First-principles data

Q: What does r2SCAN molecular dynamics give for the recoil ejection of MoF from the surface of monolayer of MoS2 with S replaced by F at 2.9 per nm² (collective kick of the MoF unit (shared ligands in) along the surface normal, outward, 5 Mo–S and 1 F–Mo bonds to the surface, Mo at −1.53 Å relative to the highest atom, 1.40 nm² cell, 0 K) (remark: not checked against measurements)?
A: The outward E_kin of MoF after escape (estimate for 14.24 eV recoil) is 0.35 eV, the outward E_kin of MoF after escape (estimate for 15.01 eV recoil) is 0.77 eV and the outward E_kin of MoF after escape (estimate for 15.84 eV recoil) is 0.94 eV.